First-principles data

With HSE06, we obtain for Si occupying one C site near the interface between (1-100)-oriented 4H-SiC and its SiO2 overlayer (0.2 Å from interface 2 in a-SiO2, coordinated by 1 O and 3 Si) (remark: one site in one model; its depth differs with its charge; this method missed its lab check) an isotropic Si-29 hyperfine coupling of the atom with the most spin (charge state +1) of -11.2 MHz.